r2SCAN meta-GGA gives W$_9$C (P4/mnc, tetragonal) a density of 18.37 g/cm³, an energy above competing phases of 268 meV/atom, a cohesive energy of 7.70 eV/atom and a states at Fermi level of 0.63 per eV per atom.
r2SCAN meta-GGA gives the (10$\bar{1}$0) CuIr$_2$Ta$_9$ surface (P$\bar{3}$c1, trigonal) a surface energy of 2.86 J/m².
r2SCAN+rVV10 predicts that GaCoSe$_3$ (P1, triclinic) has a volume of 22.0 Å³ per atom.
r2SCAN+U gives Rh$_3$FeCu$_2$O$_7$ (P6$_3$/mmc, hexagonal) a formation energy of -1.03 eV per atom.
r2SCAN meta-GGA predicts that WInO$_3$ (P$\bar{1}$, triclinic) has a formation energy of -1.87 eV per atom.
r2SCAN+U gives Cu$_2$Li$_2$O$_3$ (C2, monoclinic) a magnetic moment of 0.01 μB per atom.
HSE06 hybrid DFT predicts that Sc$_2$TlK$_3$S$_6$ (C2/m, monoclinic) has a calculated least direct gap of 2.31 eV and a density of 3.50 g/cm³.
r2SCAN+U gives Os$_2$Mn$_2$O$_7$ (I4$_1$22, tetragonal) a density of 7.92 g/cm³ and an energy above competing phases of 59 meV/atom.
r2SCAN+rVV10 gives B$_2$SeS$_2$ (I$\bar{4}$2d, tetragonal) a formation energy of -0.40 eV per atom.
r2SCAN+D4 gives the (100) TaLaN$_2$S surface (P4mm, tetragonal) an ionization energy of 5.21 eV.
HSE06 hybrid DFT gives GaAlAs$_2$O$_8$ (P2$_1$/m, monoclinic) a calculated band gap of 5.11 eV.
HSE06 hybrid DFT predicts that SiS (C2/c, monoclinic) has a calculated least direct gap of 2.19 eV.